{"compound": "alpha-cristobalite SiO2(101) with 4.9 surface OCH3 sites/nm²", "system": "reaction aniline → C6H6N(CH3)* + H* (in which the surface's O-C bond parts, with what it took from the surface in brackets), slab cell with a surface area of 1.63 nm²", "method": "r2SCAN+rVV10", "remark": "this method missed its lab check on barriers", "activation barrier (from the adsorbed state) [eV]": 2.78, "transition-state energy (relative to the separated reactants) [eV]": 2.15}
{"compound": "clean Si(001) 2×1", "system": "reaction GeH3C4H9(g) → GeH2C4H9* + H* (dissociative adsorption) at the two atoms of one dimer (bare Si and bare Si), lateral cell area of 2.36 nm²", "method": "RPBE//r2SCAN+rVV10", "remark": "r2SCAN+rVV10 missed its lab check on barriers", "activation barrier (from the adsorbed state) [eV]": 0.26, "transition-state energy (relative to the separated reactants) [eV]": 0.26, "reverse barrier [eV]": 1.88}